Computed values

[HSE06] Ti2WAl (space group P4/mmm, no. 123): ΔHf = -0.3 eV per atom
[PBEsol] RbPbTlBr6 (space group P312, no. 149): compression modulus = 10 GPa